Calculated properties

HfRuBi in #216 was studied in r2SCAN meta-GGA, where its net magnetic moment μ equals 0.00 μB per atom. V_N^0 in Mg4TiN4 in #63 was studied in r2SCAN meta-GGA, where its change in net magnetic moment per vacancy equals 1 μ_B. PdV2O6 in #15 was studied in r²SCAN+U+rVV10, where its bulk elastic modulus equals 60 GPa. Within r2SCAN meta-GGA, Cu54Ag18F in #99 (spin-unpolarized) is found to have a mean atomic volume of 13.0 A^3/atom. FeO in C2/c was studied in r²SCAN+U+rVV10, where its bulk elastic modulus equals 169 GPa. As measured, FeO (wüstite, Fm-3m) has a bulk modulus of 150 GPa (298 K, DAC XRD compression). Within r²SCAN+rVV10, a (213)-oriented surface of chalcopyrite zinc tin arsenide (remark: may be polar) is found to have a γ_surf of 0.94 J/m². A (105)-oriented surface of VNi in #141 was studied in r2SCAN meta-GGA, where its γ_surf equals 2.66 J/m². Within r2SCAN meta-GGA, Hf4AlC2N in #186 is found to have a mean atomic volume of 14.2 A^3/atom. Within r2SCAN meta-GGA, LiCuO2 in C2/m is found to have a mean atomic volume of 9.3 A^3/atom. Within r2SCAN meta-GGA, K2Mo3Se18 in P21 is found to have a calculated bandgap energy of 1.24 eV. Ca6MnN5 in #193 was studied in r2SCAN meta-GGA, where its mean atomic volume equals 17.0 A^3/atom. K3BiTe3 in #198 was studied in r²SCAN+rVV10, where its net magnetic moment μ equals 0.00 μB per atom.